DFT results

Pd₂Al₃ [No. 164] (D513 structure, in tension along [0001], other stresses relaxed) was studied in RPBE (remark: not checked against measurements), where its engineering tensile strain at peak stress equals 16.1 %. Cu [Fm-3m] (in tension along [100], other stresses relaxed) was studied in GGA-PBEsol (remark: not checked against measurements; in r2SCAN an instability sets in before the peak), where its engineering tensile strain at peak stress equals 37.5 %.